Calculated properties

kyanite (Al2SiO5) in P-1, -1% biaxial strain in the (001) plane | DFT-r2SCAN (remark: doubtful: a label or description may not fit the structure that was computed) | calculated band gap 6.8 eV; vs lab value: unstrained Al2SiO5 (kyanite, P-1): band gap 9.4 eV (300 K, normal-incidence specular reflectance)
CdCoF5 in Immm, +1.2% shear strain between [010] and [001] | DFT-HSE06 | mean distance to the nearest neighbour 1.933 Å | shortest distance from Co to its first shell of neighbours 1.833 Å | longest distance from Co to its first shell of neighbours 1.959 Å
Mo3TiSe4Te4 in Pm | rMS-RPBEl (remark: doubtful: it includes the strain energy of another functional's geometry) | formation energy -0.5 eV per atom
Cu2La3O7 in I4/mmm, in the La3Pd2O7 lattice | mBEEF | density of states within about 0.4 eV of the Fermi level 0.213 states/eV per atom
AuKPSe3 in C2/m, +2.4% [100] uniaxial strain, lateral dimensions fixed | DFT-PBEsol | energy relative to the unstrained cell 1.206 meV/atom | uniaxial stress, positive in tension 0.665 GPa
Al4Ni3Rh in P4/mmm | PET-OMat-S (machine-learned potential) (remark: without LO-TO splitting) | highest zone-center phonon 386 cm⁻¹
CuCo2NbTi in P42/mnm | DFT-PBEsol | bulk modulus 193 GPa
FePt3Ni8 in P2/m, +3% biaxial strain in the (100) plane | DFT-r2SCAN | magnetic moment 0.9 μB per atom
Mo2Sc2BC2 in P1 | DFT-PBEsol | volume 13 Å³ per atom
MoRu5 in Cmmm, -1% biaxial strain in the (001) plane | DFT-r2SCAN | calculated band gap 0.0 eV
CaPdPO6 in P312 | DFT-r2SCAN | elastic constant C44 52.30 GPa | Poisson's ratio (Hill average) 0.288 | longitudinal speed of sound in a polycrystal 6.996 km/s | transverse speed of sound in a polycrystal 3.819 km/s | elastic Debye temperature 563.4 K
Ag4Mg2Ca in I4/mmm | SevenNet-0 (machine-learned potential) (remark: without LO-TO splitting) | highest zone-center phonon 324 cm⁻¹
CoTi3Cu4 in P4mm | DFT-PBEsol | volume 13 Å³ per atom
Nb2CrTiC4 in C2/m | MACE-MPA-0 (machine-learned potential) (remark: without LO-TO splitting) | highest zone-center phonon 670 cm⁻¹
Ni4PtMn in C2/m | DFT-PBEsol | mean distance from the Mn site to its 12 nearest neighbours 2.528 Å
Sn2CoAg5 in R3m | DFT-PBEsol | volume 17 Å³ per atom